Calculated properties

Formula & Symmetry & Functional & Result \\
\hline
C14 Laves phase TiFe2 & P63/mmc & DFT-r2SCAN & mean Bader atomic volume of titanium 10.9 Å3; mean Bader atomic volume of iron 14.5 Å3 \\
Cu2MnV3(PO4)6 & P1 & r²SCAN+U & mean Bader atomic volume of copper 11.6 Å3; mean Bader atomic volume of manganese 7.6 Å3; mean Bader atomic volume of vanadium 6.9 Å3; mean Bader atomic volume of phosphorus 2.8 Å3; mean Bader atomic volume of oxygen 14.9 Å3 \\